Relaxed structures from a DFT study of the reaction O-Ta(NMe2)4* → O-Ta(NMe2)2(NMeCH2)* + HNMe2 (hydrogen transfer between ligands; following O-H* + Ta(NMe2)5 → O-Ta(NMe2)4* + HNMe2; the grafted Ta is bonded to one O of the surface) on α-cristobalite SiO2(101) with 4.9 single silanols per nm²

They can include metastable forms, forms that only their symmetry keeps from distorting, and reference structures, such as a clean host or a free molecule. Many lattices were held, and may come from another functional. Learned potentials proposed many of the starting structures, and made any amorphous part.

A slab (8 C, 39 H, 4 N, 64 O, 32 Si and 1 Ta atoms), relaxed in r2SCAN+rVV10 with the first 40 atoms held:
148
Lattice="12.8567 0 0 -2.0524 12.6918 0 0 0 27.5" pbc="T T F"
H 7.08 2.814 6
H 3.353 5.987 6
H -0.375 9.16 6
H 8.755 12.333 6
H 1.73 0.184 6.474
H 10.859 3.357 6.474
H 7.132 6.53 6.474
H 3.405 9.703 6.474
O 5.86 1.102 7.332
O 2.133 4.275 7.332
O 11.262 7.448 7.332
O 7.535 10.621 7.332
Si 6.589 2.542 7.355
Si 2.862 5.715 7.355
Si -0.866 8.888 7.355
Si 8.264 12.061 7.355
Si 2.254 0.294 7.843
O 9.266 0.518 7.774
Si 11.383 3.467 7.843
O 5.539 3.691 7.774
Si 7.656 6.64 7.843
O 1.812 6.864 7.774
Si 3.929 9.813 7.843
O 10.942 10.037 7.774
O 0 2.816 7.898
O 9.129 5.989 7.898
O 5.402 9.162 7.898
O 1.675 12.335 7.898
Si 5.232 0.017 8.345
O 2.383 1.84 8.29
Si 1.505 3.19 8.345
O 11.512 5.013 8.29
Si 10.634 6.363 8.345
O 7.785 8.186 8.29
Si 6.907 9.536 8.345
O 4.058 11.358 8.29
O 7.806 2.577 8.414
O 4.078 5.75 8.414
O 0.351 8.923 8.414
O 9.48 12.096 8.414
Si 9.107 1.721 8.848
O 10.408 2.679 8.865
Si 5.377 4.888 8.854
O 6.679 5.846 8.867
Si 1.652 8.068 8.86
O 2.956 9.02 8.866
Si 10.778 11.239 8.852
O -0.774 12.192 8.867
O 5.28 0.662 9.816
O 1.527 3.832 9.824
O 10.67 7 9.824
O 6.875 10.174 9.833
O 8.931 1.145 10.344
O 5.182 4.277 10.34
O 10.557 10.67 10.348
O 1.47 7.532 10.379
Si 4.594 0.4 11.246
O 0.057 2.174 11.239
O 9.164 5.359 11.224
O 1.76 11.67 11.196
Si 0.855 3.585 11.264
Si 9.975 6.763 11.253
O 5.466 8.522 11.306
Si 6.233 9.952 11.302
O 3.546 1.602 11.529
O -0.151 4.803 11.599
O 8.971 7.985 11.565
O 5.22 11.145 11.693
Si 9.388 1.373 11.879
Si 5.64 4.489 11.879
Si 1.92 7.736 11.926
Si 11.055 10.874 11.876
O 7.122 3.904 12.148
O -0.325 10.263 12.07
O 10.855 0.76 12.161
O 9.52 2.946 12.242
O 5.737 6.057 12.222
O 3.383 7.115 12.198
O -1.682 12.439 12.264
O 5.726 0.449 12.389
Si 12.404 1.131 12.38
O 2.017 3.586 12.393
Si 8.666 4.309 12.362
O 11.119 6.763 12.399
Si 4.946 7.452 12.413
O 2.026 9.293 12.355
O 7.438 9.972 12.386
Si 1.206 10.687 12.368
Si 3.327 2.686 12.711
Si -0.401 5.919 12.748
Si 8.745 9.092 12.728
O 8.322 0.62 12.816
O 4.602 3.682 12.833
O 10.022 10.081 12.841
Si 4.996 12.296 12.829
O 0.851 6.937 12.85
O -0.205 1.817 13.843
O 8.896 4.997 13.829
O 1.346 11.503 13.765
O 5.208 8.022 13.908
H 3.222 0.941 14.092
O 2.987 1.885 14.093
H 9.812 4.977 14.145
O 8.409 8.328 14.131
H 0.713 1.78 14.154
O -0.742 5.179 14.162
H 8.704 7.412 14.215
H 6.128 8.198 14.153
H -0.396 4.286 14.283
O 4.787 11.71 14.292
H 2.011 11.284 14.469
H 7.077 2.604 14.66
H 7.096 11.939 14.721
H 2.062 9.081 15.133
H 3.816 9.293 15.155
H 8.267 1.448 15.286
H 7.742 10.431 15.39
C 7.41 2.067 15.559
C 7.379 11.437 15.642
H 4.814 2.671 15.745
C 2.907 9.439 15.74
N 6.332 1.256 16.102
N 2.73 10.846 16.101
H 0.621 10.895 16.122
H 8.221 11.986 16.088
Ta 4.407 11.997 16.249
H 7.742 2.813 16.295
C 5.22 2.066 16.563
H 2.956 8.799 16.634
N 6.276 11.367 16.595
C 1.468 11.055 16.802
H 4.414 1.438 16.95
H 1.409 12.074 17.192
H 5.541 2.745 17.367
H 7.148 9.717 17.58
H 1.35 10.361 17.644
C 6.761 10.722 17.805
H 7.593 11.293 18.245
N 4.055 12.087 18.255
H 7.055 1.263 18.493
H 3.275 10.146 18.533
H 5.975 10.626 18.55
C 6.65 0.45 19.096
C 3.53 11.037 19.107
H 7.46 0.067 19.737
H 2.635 11.367 19.657
H 5.877 0.859 19.765
H 4.271 10.739 19.867

A slab (8 C, 39 H, 4 N, 64 O, 32 Si and 1 Ta atoms), relaxed in r2SCAN+rVV10 with the first 40 atoms held:
148
Lattice="12.8567 0 0 -2.0524 12.6918 0 0 0 27.5" pbc="T T F"
H 7.08 2.814 6
H 3.353 5.987 6
H -0.375 9.16 6
H 8.755 12.333 6
H 1.73 0.184 6.474
H 10.859 3.357 6.474
H 7.132 6.53 6.474
H 3.405 9.703 6.474
O 5.86 1.102 7.332
O 2.133 4.275 7.332
O 11.262 7.448 7.332
O 7.535 10.621 7.332
Si 6.589 2.542 7.355
Si 2.862 5.715 7.355
Si -0.866 8.888 7.355
Si 8.264 12.061 7.355
Si 2.254 0.294 7.843
O 9.266 0.518 7.774
Si 11.383 3.467 7.843
O 5.539 3.691 7.774
Si 7.656 6.64 7.843
O 1.812 6.864 7.774
Si 3.929 9.813 7.843
O 10.942 10.037 7.774
O 0 2.816 7.898
O 9.129 5.989 7.898
O 5.402 9.162 7.898
O 1.675 12.335 7.898
Si 5.232 0.017 8.345
O 2.383 1.84 8.29
Si 1.505 3.19 8.345
O 11.512 5.013 8.29
Si 10.634 6.363 8.345
O 7.785 8.186 8.29
Si 6.907 9.536 8.345
O 4.058 11.358 8.29
O 7.806 2.577 8.414
O 4.078 5.75 8.414
O 0.351 8.923 8.414
O 9.48 12.096 8.414
Si 9.107 1.721 8.852
O 10.408 2.678 8.865
Si 5.377 4.889 8.854
O 6.679 5.848 8.867
Si 1.652 8.068 8.86
O 2.957 9.02 8.865
Si 10.779 11.239 8.852
O -0.774 12.193 8.867
O 5.256 0.668 9.813
O 1.526 3.836 9.823
O 10.658 7.005 9.824
O 6.905 10.163 9.832
O 5.188 4.285 10.343
O 10.562 10.671 10.349
O 8.929 1.155 10.354
O 1.466 7.535 10.379
Si 4.574 0.426 11.249
O 0.049 2.192 11.243
O 9.152 5.376 11.235
O 1.745 11.695 11.232
Si 0.848 3.602 11.263
Si 9.963 6.779 11.255
O 5.442 8.555 11.319
Si 6.234 9.97 11.287
O 3.536 1.632 11.542
O -0.159 4.824 11.585
O 8.962 8.004 11.57
O 5.24 11.204 11.589
Si 9.386 1.388 11.89
Si 5.636 4.512 11.884
Si 1.912 7.744 11.926
Si 11.054 10.887 11.878
O -0.332 10.272 12.089
O 10.852 0.776 12.173
O 9.51 2.961 12.25
O 7.114 3.925 12.168
O 5.737 6.086 12.213
O 3.373 7.119 12.198
O -1.683 12.455 12.255
O 5.735 0.493 12.367
Si 12.404 1.146 12.384
O 2.002 3.613 12.398
Si 8.659 4.326 12.376
O 11.111 6.782 12.397
Si 4.932 7.47 12.416
O 2.021 9.3 12.352
O 7.415 9.987 12.398
Si 1.2 10.695 12.396
Si 3.316 2.719 12.723
Si -0.411 5.933 12.742
Si 8.733 9.114 12.73
O 8.324 0.63 12.837
O 4.588 3.718 12.834
O 10.005 10.109 12.842
Si 4.998 12.315 12.753
O 0.842 6.949 12.854
O -0.2 1.827 13.848
O 8.9 5.015 13.84
O 1.352 11.483 13.802
O 5.177 8.033 13.919
O 2.969 1.931 14.108
H 9.819 4.995 14.149
O 8.41 8.357 14.141
H 3.249 1.002 14.152
H 0.719 1.792 14.157
O -0.758 5.186 14.151
H 8.692 7.436 14.216
H 6.082 8.278 14.156
O 4.742 11.595 14.152
H -0.396 4.3 14.28
H 1.979 11.209 14.533
H 7.083 2.469 14.905
H 2.081 8.937 15.17
H 8.622 1.734 15.408
H 3.814 9.085 15.41
H 7.959 10.587 15.381
H 7.125 12.142 15.39
C 7.624 2.02 15.751
H 4.871 1.416 15.892
C 2.845 9.309 15.869
C 7.364 11.267 16.005
N 2.687 10.747 16.104
Ta 4.504 11.688 16.078
N 6.899 0.883 16.261
H 0.583 10.639 16.255
H 7.726 2.793 16.524
N 6.155 10.607 16.485
C 5.519 0.901 16.615
H 7.109 8.747 16.584
H 2.754 8.721 16.795
C 1.447 11.048 16.796
H 8.003 11.61 16.835
H 1.326 12.13 16.877
C 6.456 9.39 17.193
H 5.545 8.824 17.403
H 5.3 1.259 17.636
H 1.424 10.614 17.81
H 6.986 9.564 18.148
N 4.259 11.569 18.488
H 3.407 12.127 18.499
H 7.44 0.633 18.726
H 3.269 9.714 18.657
H 6.263 11.82 19.041
C 3.991 10.315 19.207
C 5.31 12.336 19.176
H 4.917 9.75 19.305
H 3.601 10.511 20.214
H 5.102 12.429 20.249

A slab (6 C, 32 H, 3 N, 64 O, 32 Si and 1 Ta atoms), relaxed in r2SCAN+rVV10 with the first 40 atoms held:
138
Lattice="12.8567 0 0 -2.0524 12.6918 0 0 0 27.5" pbc="T T F"
H 7.08 2.814 6
H 3.353 5.987 6
H -0.375 9.16 6
H 8.755 12.333 6
H 1.73 0.184 6.474
H 10.859 3.357 6.474
H 7.132 6.53 6.474
H 3.405 9.703 6.474
O 5.86 1.102 7.332
O 2.133 4.275 7.332
O 11.262 7.448 7.332
O 7.535 10.621 7.332
Si 6.589 2.542 7.355
Si 2.862 5.715 7.355
Si -0.866 8.888 7.355
Si 8.264 12.061 7.355
Si 2.254 0.294 7.843
O 9.266 0.518 7.774
Si 11.383 3.467 7.843
O 5.539 3.691 7.774
Si 7.656 6.64 7.843
O 1.812 6.864 7.774
Si 3.929 9.813 7.843
O 10.942 10.037 7.774
O 0 2.816 7.898
O 9.129 5.989 7.898
O 5.402 9.162 7.898
O 1.675 12.335 7.898
Si 5.232 0.017 8.345
O 2.383 1.84 8.29
Si 1.505 3.19 8.345
O 11.512 5.013 8.29
Si 10.634 6.363 8.345
O 7.785 8.186 8.29
Si 6.907 9.536 8.345
O 4.058 11.358 8.29
O 7.806 2.577 8.414
O 4.078 5.75 8.414
O 0.351 8.923 8.414
O 9.48 12.096 8.414
Si 9.108 1.721 8.847
O 10.408 2.679 8.864
Si 5.377 4.888 8.855
O 6.679 5.847 8.866
Si 1.652 8.068 8.862
O 2.958 9.018 8.865
Si 10.775 11.238 8.851
O -0.774 12.189 8.867
O 5.28 0.658 9.819
O 1.536 3.832 9.825
O 10.662 7.007 9.823
O 6.899 10.161 9.834
O 8.936 1.146 10.345
O 5.187 4.286 10.345
O 10.523 10.671 10.341
O 1.467 7.537 10.382
Si 4.592 0.391 11.249
O 0.078 2.163 11.231
O 9.148 5.376 11.219
O 1.761 11.665 11.196
Si 0.869 3.578 11.266
Si 9.97 6.772 11.254
O 5.461 8.539 11.324
Si 6.25 9.956 11.296
O 3.556 1.599 11.544
O -0.145 4.791 11.601
O 8.97 7.993 11.585
O 5.257 11.182 11.634
Si 9.408 1.396 11.872
Si 5.641 4.499 11.886
Si 1.909 7.743 11.932
Si 11.051 10.864 11.86
O -0.335 10.23 11.994
O 10.868 0.773 12.155
O 9.537 2.97 12.218
O 7.124 3.914 12.158
O 5.732 6.07 12.233
O 3.375 7.123 12.199
O -1.672 12.427 12.252
O 5.735 0.44 12.392
Si 12.424 1.123 12.373
O 2.024 3.575 12.402
Si 8.668 4.322 12.359
O 11.119 6.754 12.393
Si 4.934 7.462 12.422
O 2.01 9.295 12.371
O 7.438 9.984 12.397
Si 1.175 10.687 12.363
Si 3.339 2.682 12.728
Si -0.402 5.909 12.745
Si 8.745 9.104 12.744
O 8.334 0.664 12.822
O 4.605 3.691 12.838
O 10.028 10.084 12.847
Si 5.035 12.319 12.771
O 0.847 6.928 12.852
O -0.183 1.809 13.835
O 8.91 4.996 13.829
O 1.27 11.498 13.752
O 5.188 8.036 13.924
H 3.214 0.928 14.097
H 0.733 1.767 14.15
O 3.024 1.883 14.114
H 9.831 4.984 14.132
O -0.753 5.17 14.158
H 6.119 8.181 14.151
O 8.392 8.359 14.155
O 4.874 11.661 14.224
H -0.403 4.279 14.281
H 8.723 7.459 14.268
H 1.816 11.098 14.543
H 7.594 2.221 15.275
H 2.921 8.619 15.385
H 8.321 0.709 15.833
N 2.556 10.639 15.829
H 1.25 8.987 15.861
H 5.266 2.762 15.955
Ta 4.198 11.766 16.036
C 7.629 1.515 16.116
C 2.304 9.224 16.055
H 5.283 9.237 16.082
N 6.299 0.989 16.427
H 1.33 12.282 16.481
C 5.368 2.038 16.775
H 6.867 9.525 16.821
C 2.174 11.654 16.779
H 4.388 1.615 16.987
H 8.059 2.027 16.987
C 5.784 9.57 17
H 2.529 8.943 17.094
N 5.358 10.918 17.358
H 5.721 2.584 17.662
H 5.528 8.853 17.79
H 2.088 11.311 17.818
H 7.045 11.453 18.508
C 5.949 11.422 18.579
H 5.583 12.43 18.783
H 5.687 10.781 19.432
